DFT results

PbZnSeTe (space group R3m), nanosheet, 4-layer by LDA (remark: doubtful) → electron affinity χ 4.74 eV
SnSi3CGe3 (space group Cm), (010) surface, 7.6 Å film by PBE → electron affinity χ 4.49 eV